First-principles data

compound & system & theory & cell parameter a [Å] & b-axis lattice constant [Å] & cell parameter along the c axis [Å] & average distance from the dopant site to its 4 nearest neighbors [Å] & relative change in mean atomic volume [%] \\
\hline
CaZnSi2O6 clinopyroxene & In-on-Si substitution, on 1 of 8 sublattice sites & DFT-HSE06 & 10.19 & 9.058 & 5.328 & 2.065 & 4.688 \\